DFT results

Crystal & Symmetry & Functional & Result \\
\hline
In$_{9}$Sn$_{2}$Bi & P4/mmm, No. 123 & DFT (r2SCAN) & In-5s N(E$_{F}$) per eV per In atom 0.13; In-5p N(E$_{F}$) per eV per In atom 0.25; Sn-5s N(E$_{F}$) per eV per Sn atom 0.067; Sn-5p N(E$_{F}$) per eV per Sn atom 0.49; Bi-6s N(E$_{F}$) per eV per Bi atom 0.037; Bi-6p N(E$_{F}$) per eV per Bi atom 0.57 \\
Ti$_{5}$Ga & P-62m, No. 189 & DFT (r2SCAN) & Ti-3d N(E$_{F}$) per eV per Ti atom 0.86; Ga-4s N(E$_{F}$) per eV per Ga atom 0.013; Ga-4p N(E$_{F}$) per eV per Ga atom 0.16 \\
Pd$_{6}$Au$_{2}$BP & R-3, No. 148 & DFT (r2SCAN) & Pd-4d N(E$_{F}$) per eV per Pd atom 0.24; Au-5d N(E$_{F}$) per eV per Au atom 0.084; B-2p N(E$_{F}$) per eV per B atom 0.21; P-3p N(E$_{F}$) per eV per P atom 0.41 \\
MoRh$_{2}$Zn$_{2}$ & Cmmm, No. 65 & DFT (r2SCAN) & Mo-4d N(E$_{F}$) per eV per Mo atom 0.81; Rh-4d N(E$_{F}$) per eV per Rh atom 0.46; Zn-3d N(E$_{F}$) per eV per Zn atom 0.008 \\
Co$_{4}$ZnAl$_{5}$ & P4/mmm, No. 123 & DFT (r2SCAN) & Co-3d N(E$_{F}$) per eV per Co atom 0.34; Zn-3d N(E$_{F}$) per eV per Zn atom 0.007; Al-3p N(E$_{F}$) per eV per Al atom 0.11 \\
Ba$_{2}$GeN$_{2}$ & Cmce, No. 64 & DFT (r2SCAN) & Ba-5d N(E$_{F}$) per eV per Ba atom 0.050; Ge-4s N(E$_{F}$) per eV per Ge atom 0.025; Ge-4p N(E$_{F}$) per eV per Ge atom 0.069; N-2p N(E$_{F}$) per eV per N atom 0.075 \\
Nb$_{12}$MoSn$_{3}$ & Pmmm, No. 47 & DFT (r2SCAN) & Nb-4d N(E$_{F}$) per eV per Nb atom 0.92; Mo-4d N(E$_{F}$) per eV per Mo atom 0.36; Sn-5s N(E$_{F}$) per eV per Sn atom 0.025; Sn-5p N(E$_{F}$) per eV per Sn atom 0.16 \\
Pt$_{2}$SbS$_{6}$ & C2/m, No. 12 & r2SCAN+rVV10 & Pt-5d N(E$_{F}$) per eV per Pt atom 0.16; Sb-5s N(E$_{F}$) per eV per Sb atom 0.44; Sb-5p N(E$_{F}$) per eV per Sb atom 0.050; S-3p N(E$_{F}$) per eV per S atom 0.28 \\
CaSc$_{2}$Ga$_{6}$ & P6/mmm, No. 191 & DFT (r2SCAN) & Ca-3d N(E$_{F}$) per eV per Ca atom 0.42; Sc-3d N(E$_{F}$) per eV per Sc atom 0.80; Ga-4s N(E$_{F}$) per eV per Ga atom 0.025; Ga-4p N(E$_{F}$) per eV per Ga atom 0.22 \\
Gd$_{4}$IrIn & F-43m, No. 216 & DFT (r2SCAN) & Gd-5d N(E$_{F}$) per eV per Gd atom 0.70; Gd-4f N(E$_{F}$) per eV per Gd atom 0.035; Ir-5d N(E$_{F}$) per eV per Ir atom 0.20; In-5s N(E$_{F}$) per eV per In atom 0.027; In-5p N(E$_{F}$) per eV per In atom 0.59 \\
CrCo6Ga5 & Cmmm & DFT (r2SCAN) & Cr-3d N(E$_{F}$) per eV per Cr atom 0.97; Co-3d N(E$_{F}$) per eV per Co atom 0.50; Ga-4s N(E$_{F}$) per eV per Ga atom 0.017; Ga-4p N(E$_{F}$) per eV per Ga atom 0.11 \\
Tl3Co2Br8 & P-1 & r2SCAN+U+rVV10 & Tl-6s N(E$_{F}$) per eV per Tl atom 0.37; Tl-6p N(E$_{F}$) per eV per Tl atom 0.025; Co-3d N(E$_{F}$) per eV per Co atom 0.19; Br-4p N(E$_{F}$) per eV per Br atom 0.43 \\
BaAg$_{2}$Al$_{2}$ & I4/mmm, No. 139 & DFT (r2SCAN) & Ba-5d N(E$_{F}$) per eV per Ba atom 0.68; Ag-4d N(E$_{F}$) per eV per Ag atom 0.060; Al-3p N(E$_{F}$) per eV per Al atom 0.68 \\
TaNb$_{2}$Sn & P4/mmm, No. 123 & DFT (r2SCAN) & Ta-5d N(E$_{F}$) per eV per Ta atom 0.49; Nb-4d N(E$_{F}$) per eV per Nb atom 0.91; Sn-5s N(E$_{F}$) per eV per Sn atom 0.029; Sn-5p N(E$_{F}$) per eV per Sn atom 0.090 \\
Y$_{5}$BS$_{4}$ & I4/m, No. 87 & DFT (r2SCAN) & Y-4d N(E$_{F}$) per eV per Y atom 0.43; B-2p N(E$_{F}$) per eV per B atom 0.18; S-3p N(E$_{F}$) per eV per S atom 0.052 \\
TaAuZn$_{2}$ & P4/mmm, No. 123 & DFT (r2SCAN) & Ta-5d N(E$_{F}$) per eV per Ta atom 0.55; Au-5d N(E$_{F}$) per eV per Au atom 0.059; Zn-3d N(E$_{F}$) per eV per Zn atom 0.010 \\